DFT results

C15H14FNO4 (space group Pc) was studied in r²SCAN+rVV10, where its hole mass (along c) equals 4.5 m_e and its hole mass (along b) equals 18 m_e.
Within r²SCAN+rVV10, RbAgScBr6 (space group P312) is found to have a nearest neighbours (Sc–Br) of 2.65 Å, a nearest neighbours (Ag–Br) of 2.74 Å and a nearest neighbours (Rb–Br) of 3.36 Å.
Within HSE06, C11H10CdN2O5 (space group P-1) is found to have a calculated least direct gap of 4.15 eV and a calculated band gap with spin-orbit coupling of 4.15 eV.
AlRb6Sb3 (space group P21/m) was studied in r²SCAN+rVV10, where its electron effective mass equals 0.25 electron masses.